Calculated properties

Ta4GaC2As (P-6m2, no. 187), cell parameters taken from Ta4SnC2As by SOGGA → DOS within ~0.2 eV of EF 0.346 states/eV per atom
MgZnCd5O7 (Cm, no. 8) by HSE06 → calculated band gap 1.45 eV
ZrSn2S3Se3 (P3m1, no. 156), (0001) in-plane biaxial strain of -1% by rVV10 → volume per atom 24.9 Å³ per atom
InGaB2N4 (I-42m, no. 121), under uniaxial strain of +0.8% in the [001] direction by PET-OMat-S (machine-learned potential) → volume per atom 9.4 Å³ per atom
Hf3ZrO8 (P-43m, no. 215) by PBEsol (remark: doubtful) → hole eff. mass (directional harmonic avg.) 1.136 m_e
TeO2 (tellurium dioxide) (Fdd2, no. 43) by HSE06 → calculated band gap 4.38 eV [measured: TeO2 (α, P41212): optical gap 3.75 eV]
Co2InB2 (Cmmm, no. 65) by r2SCAN → DOS within ~0.4 eV of EF 0.484 states/eV per atom, ω_max(Γ) of the simulation cell 887.9 1/cm
MgCd2O3 (P-3m1, no. 164) by r2SCAN → volume per atom 11.9 Å³ per atom
HfMoS3Te (P3m1, no. 156), under 2 GPa by N12-SX → calculated band gap 0.00 eV
Cu3TaS3Te (R3m) by HSE06 → calculated band gap 2.51 eV
Ca3Cd2P4 (C2/m, no. 12) by HSE12s+SOC → volume per atom 22.5 Å³ per atom
W2SiP (P4mm, no. 99) by HSE06 → volume per atom 13.8 Å³ per atom
In3GaAs2P2 (Pmm2, no. 25) by PBEsol → volume per atom 25.3 Å³ per atom
La2PtAl (Amm2, no. 38) by HSE06 → ΔHf -0.84 eV atom⁻¹
Ti6Mn3TlIn2 (Cmmm, no. 65) by PBEsol → volume per atom 15.7 Å³ per atom
TaNbCo6 (Fm-3m, no. 225) by vdW-DF-cx → Poisson's ratio (Voigt–Reuss–Hill average) 0.262, polycrystalline longitudinal sound velocity 6.429 km s⁻¹, transverse elastic wave velocity in the polycrystal 3.650 km s⁻¹, Debye characteristic temperature from elastic data 533.9 K